Calculated properties

When Cd3Ti [Fm-3m] (8 GPa) is calculated with GGA-PBE, the density is 8.732 g/cm³, the mean distance to the nearest neighbour is 2.876 Å and the mean distance from the Ti site to its 12 nearest neighbours is 3.024 Å. When In2AlP3 [I-4m2] is calculated with r²SCAN, the elastic constant C33 is 108.6 GPa, the elastic constant C44 is 51.48 GPa, the Poisson's ratio (Hill average) is 0.278, the Vickers hardness (empirical estimate) is 5.955 GPa, the longitudinal speed of sound in a polycrystal is 5.615 km/s and the transverse speed of sound in a polycrystal is 3.116 km/s.